DFT results

bcc Cr, P = 4 GPa
functional: DFT-PBEsol
bulk modulus B: 302 GPa
lab value: Cr (Im-3m) at ambient pressure: bulk modulus 160.2 GPa

B2 IrAl (Pm-3m)
functional: DFT (LDA)
bulk modulus B: 260 GPa

S3 Te1 Zn4 (P-43m)
functional: PET-OMAD-S (machine-learned potential)
bulk modulus B: 67 GPa

K3Ba (Fm-3m)
functional: DFT-PBEsol
bulk modulus B: 5 GPa

wurtzite BeO, P = 5 GPa
functional: DFT-PBEsol
bulk modulus B: 238 GPa
lab value: BeO (wurtzite, P63mc) at ambient pressure: bulk modulus 222.83 GPa (298 K, isothermal, Hill average of single-crystal elastic constants, ultrasonic pulse)

Ba1 O1 (P63/mmc)
functional: DFT-PBEsol
bulk modulus B: 63 GPa
lab value: Ba1 O1 (Fm-3m): bulk modulus 72 GPa (adiabatic)

4H-ZnS
functional: PET-OMAD-S (machine-learned potential)
bulk modulus B: 76 GPa
lab value: ZnS (phase not stated): bulk modulus 76.3 GPa

zinc-blende GaAs (F-43m), -1.2% isotropic strain within the (001) plane
functional: DFT-PBEsol
bulk modulus B: 74 GPa
lab value: unstrained GaAs (zincblende, F-43m): bulk modulus 75.5 GPa (300 K)

WRu2In (Fm-3m)
functional: PET-MAD-S 1.6 (machine-learned potential)
remark: doubtful: the cell is unstable against strain in DFT
bulk modulus B: 229 GPa

Ag1 Mo3 (Cmmm)
functional: DFT-PBEsol
bulk modulus B: 223 GPa

L12 Ag3Au (Pm-3m)
functional: DFT-PBEsol
bulk modulus B: 133 GPa

Al1 In3 P4 (P-43m)
functional: DFT-PBEsol
bulk modulus B: 72 GPa